{"compound": "Ba₂YPaO₆", "space_group": "Fm3̄m, #225", "method": "DFT-r2SCAN", "formation enthalpy [eV/atom]": -3.6}
{"compound": "CuTaO3", "space_group": "C2/m", "method": "DFT-HSE06", "formation enthalpy [eV/atom]": -2.2}
{"compound": "BaSrZrSnO₆", "space_group": "F4̄3m, #216", "method": "DFT-r2SCAN", "formation enthalpy [eV/atom]": -3.0}
{"compound": "TaV3Te8", "space_group": "P-6m2", "method": "r2SCAN+rVV10", "formation enthalpy [eV/atom]": -0.4}
{"compound": "BaAl₃Si", "space_group": "I4mm, #107", "method": "DFT-PBEsol", "formation enthalpy [eV/atom]": -0.3}
{"compound": "B20 CoSi", "method": "DFT-r2SCAN", "formation enthalpy [eV/atom]": -0.5, "observed": "formation enthalpy -100 kJ/mol (298 K)"}
{"compound": "Cu₁₆ZnGeB₁₄Se₃₂", "space_group": "I4̄, #82", "system": "no spin", "method": "r2SCANh", "formation enthalpy [eV/atom]": -0.2}
{"compound": "Co₄Al₃Si", "space_group": "Im3̄m, #229", "method": "DFT-r2SCAN", "formation enthalpy [eV/atom]": -0.5}